When SiAs9 [C2/m] is calculated with hybrid DFT (HSE06), the theoretical least direct gap is 2.04 eV and the theoretical band gap with spin-orbit coupling is 1.99 eV.

When the copper tin oxide Cu₃SnO₅ [P1] is calculated with HSE06+D3, the theoretical least direct gap is 3.35 eV and the density is 6.53 g/cm³.

We ran r2SCAN+rVV10 on Sc(AsF₆)F₂ [P2₁/c] and found that its theoretical least direct gap is 6.21 eV.

When the calcium beryllium nitride CaBe₂N₂ [I4/mcm] is calculated with hybrid DFT (HSE06), the theoretical least direct gap is 3.79 eV.